Simulation summary

crystal	system	theory	remark	Hf-177 isotropic HFCC [MHz]	axial part (A∥ − A<sub>iso</sub>)/2 of the ¹⁷⁷Hf hyperfine tensor [MHz]
monoclinic HfO<sub>2</sub>	Te at the O position, charge +1, spin 1/2, on the O site with 3 Hf at a mean 2.08 Å, about C1 symmetry, nucleus: Hf with 6 O at 2.02 to 2.29 Å and 1 Te at 2.68 Å, 2.68 Å from the atom with the most spin	r2SCAN on HSE06 geometries	this charge is never the stable one; the isotropic part lacks core polarization	96.2	11.8